Calculated properties

We ran GFN1-xTB (tight binding) on rhombohedral InGa3N4 (space group R3m) and found that its wavenumber of the lowest-lying optical phonon at the Brillouin zone centre (negative if imaginary) is 59.31 cm⁻¹.
When orthorhombic Hf2ZrTiO8 (space group Cmm2) is calculated with PBEsol, the wavenumber of the lowest-lying optical phonon at the Brillouin zone centre (negative if imaginary) is 73.22 cm⁻¹, the average lattice thermal conductivity at room temperature is 5.691 W m⁻¹ K⁻¹ and the directionally averaged lattice thermal conductivity at room temperature without isotope scattering is 5.706 W m⁻¹ K⁻¹.
When rhombohedral MgHg2ZnSe4 (space group R3m) is calculated with HSE06, the wavenumber of the lowest-lying optical phonon at the Brillouin zone centre (negative if imaginary) is 22.30 cm⁻¹.
We ran SevenNet-l3i5 (machine-learned potential) on rhombohedral In7P6Sb (space group R3m) and found that its wavenumber of the lowest-lying optical phonon at the Brillouin zone centre (negative if imaginary) is 26.62 cm⁻¹.
When monoclinic Ag2ZnSiSSe3 (space group Cm) ((100) biaxial strain, ε∥ = -2.4%, ε⊥ = 0) is calculated with PET-OMAD-S (machine-learned potential), the wavenumber of the lowest-lying optical phonon at the Brillouin zone centre (negative if imaginary) is 33.48 cm⁻¹.
We ran PBEsol on V2NSb (space group P63/mmc) and found that its wavenumber of the lowest-lying optical phonon at the Brillouin zone centre (negative if imaginary) is 31.42 cm⁻¹.
We ran PET-MAD-S 1.6 (machine-learned potential) on Hf2As2Se (space group P-3m1) and found that its wavenumber of the lowest-lying optical phonon at the Brillouin zone centre (negative if imaginary) is -28.01 cm⁻¹.
We ran HSE06 on Pb2Si3C3 (space group Pm) and found that its wavenumber of the lowest-lying optical phonon at the Brillouin zone centre (negative if imaginary) is 21.47 cm⁻¹.
We ran r2SCAN on tetragonal Rb2MgI4 (space group I4/mmm) and found that its wavenumber of the lowest-lying optical phonon at the Brillouin zone centre (negative if imaginary) is 28.04 cm⁻¹, its direction-averaged optical dielectric constant is 3.121, its long-wavelength index of refraction (isotropic average) is 1.767 and its ne − no is -0.027.
We ran r2SCAN on tetragonal B2NP (space group P-4m2) and found that its wavenumber of the lowest-lying optical phonon at the Brillouin zone centre (negative if imaginary) is 427.5 cm⁻¹, its average lattice thermal conductivity at room temperature is 93.35 W m⁻¹ K⁻¹, its basal-plane (⊥ c) lattice thermal conductivity at room temperature is 94.35 W m⁻¹ K⁻¹, its lattice thermal conductivity parallel to c (300 K) is 91.36 W m⁻¹ K⁻¹ and its directionally averaged lattice thermal conductivity at room temperature without isotope scattering is 99.00 W m⁻¹ K⁻¹.
We ran r2SCAN on rhombohedral HgGa4P4Se (space group R3m) (-0.75% (0001) biaxial strain) and found that its wavenumber of the lowest-lying optical phonon at the Brillouin zone centre (negative if imaginary) is 23.15 cm⁻¹.
When tetragonal ZnPb4Se2Te3 (space group I-4m2) is calculated with r2SCAN, the wavenumber of the lowest-lying optical phonon at the Brillouin zone centre (negative if imaginary) is -31.83 cm⁻¹.